## CoIr in P3m1
TM results
total magnetic moment per atom: 0.84 μB per atom

## TaLaMg2O6 in R-3
DD-RSH-CAM results
computed VBM–CBM gap: 7.08 eV